Ni5Cu2 in C2/m by r2SCAN (remark: the magnetic order is undecided) → net magnetic moment 0.00 μB per atom
BaTc4Si2 in Cmmm by PBE → net magnetic moment 0.00 μB per atom
ordered Hf0.5Ti0.5 in P-6m2, (10-10) slab by r²SCAN+rVV10 → surface energy 2.27 J/m²
Sr3Ca2Ti2O7(O2)2 in C2/m by r2SCAN → density 4.29 g/cm³, energy above competing phases 59 meV/atom, cohesive energy 5.71 eV/atom
ZrCuSiAs in P4/nmm, (001) slab by RPBE → adsorption energy of H by RPBE -0.40 eV, adsorption energy of N by RPBE 0.78 eV, adsorption energy of H less that of N by RPBE -1.18 eV
Ag2CrO2 in P-3m1 by r2SCAN → volume 13.0 Å³ per atom
Cu3MgScSe4 in P-43m, neutral vacancy on the selenium sublattice by r2SCAN → change of the net moment by a vacancy 0.00 μB
Si: the Si(001) surface with 4 Cl added and 2 Si removed, structure 103bd8 by PBEsol → energy from the start -0.31 eV
La2BeTiO6 in R-3 by r2SCAN → volume 11.0 Å³ per atom
Tl2BeSiO4 in R3 by HSE06 → calculated band gap 3.85 eV
HfNF in R-3m by r2SCAN → volume 11.5 Å³ per atom
Cs7BiTe in Amm2 by rev-vdW-DF2 → density 3.69 g/cm³, states at Fermi level 0.403 per eV per atom
Co4SiP in Pmn21 by r2SCAN → density 7.57 g/cm³, energy above competing phases 52 meV/atom, cohesive energy 4.83 eV/atom, states at Fermi level 0.24 per eV per atom
Ba2BiScO6 in Fm-3m by HSE06 → calculated band gap 3.55 eV
CsCl-type NpTe by r²SCAN+rVV10 → net magnetic moment 2.46 μB per atom
YSnGe in Cmcm by r2SCAN → density 6.50 g/cm³, energy above competing phases -11 meV/atom, cohesive energy 4.43 eV/atom, states at Fermi level 0.40 per eV per atom
CrOF in P21/m by r²SCAN+U+rVV10 → largest atomic moment 2.42 μB, magnetisation 1.03 T, lead of parallel spins over the best other order 1 meV per magnetic atom
ScNiSn in Pnma by r2SCAN → net magnetic moment 0.00 μB per atom
La5Rh4P in Immm by r2SCAN → density 7.63 g/cm³, energy above competing phases 88 meV/atom, cohesive energy 5.40 eV/atom, states at Fermi level 0.31 per eV per atom
Ge co-doped with Ga (10^20.05 cm⁻³) and Sn (10^20 cm⁻³) and grown at 700 °C by r²SCAN (remark: an upper limit) → log10 of the compensating charge per cm³ 12
NaNiGe in P4/nmm, (001) slab, treated as non-magnetic by r²SCAN+rVV10 → work function 2.02 eV
ZrCl2 in R-3m, (0001) surface by HSE06, with the vacuum from r²SCAN+rVV10 → ionisation energy by HSE06 4.25 eV, electron affinity by HSE06 at the most stable face 2.90 eV
L12 UIn3 by r2SCAN → net magnetic moment 0.00 μB per atom
AlHO in P213 by r2SCAN → density 2.40 g/cm³, energy above competing phases 125 meV/atom, cohesive energy 4.67 eV/atom